Computed values

r2SCAN with spin-orbit coupling, by independent particles and with the shift to HSE06's gap, at 589 nm predicts that Cs3Sb2Br9 in P-3m1 (gap: HSE06, wavelength: 589, thickness: 500) has a refractive index at 589 nm, if that lies below the direct gap with spin-orbit coupling of 2.39 and a birefringence at 589 nm, if that lies below the direct gap with spin-orbit coupling of 0.001.